the gas-phase dissociative ionization e⁻ + SiCl3(OiPr) → SiCl2(OiPr) + Cl⁺ + 2 e⁻ was studied in B2GP-PLYP-D3(BJ)//ωB97X-D3(BJ) (remark: not checked against measurements), where its thermochemical threshold energy at 0 K equals 17.64 eV. the gas-phase dissociative electron attachment e⁻ + SiH(NH2) → SiH + NH2⁻ was studied in B2GP-PLYP-D3(BJ)//ωB97X-D3(BJ) (remark: not checked against measurements), where its thermochemical threshold energy at 0 K equals 3.82 eV. the gas-phase dissociative electron attachment e⁻ + 4-NCC6H4NH2 → C7H4N (SMILES N#Cc1cc[c]cc1) + NH2⁻ (parent molecule: 4-aminobenzonitrile) was studied in PBE0-D3(BJ)//ωB97X-D3(BJ) (remark: not checked against measurements), where its thermochemical threshold energy at 0 K equals 3.99 eV. Ir(CO)3⁺ formation from gas-phase IrCl(CO)3 (e⁻ + IrCl(CO)3 → Ir(CO)3⁺ + Cl + 2e⁻) was studied in B2GP-PLYP-D3(BJ)//ωB97X-D3(BJ) (remark: not checked against measurements), where its thermochemical threshold energy at 0 K equals 11.73 eV.